DFT results

wolframite-type manganese molybdate(11-1) [P2/c] | r2SCAN+U+rVV10 | surface energy 0.9 J/m²
Ca3Al2TiSi3O13F2(100) [Cc] | r²SCAN | surface energy 1.0 J/m²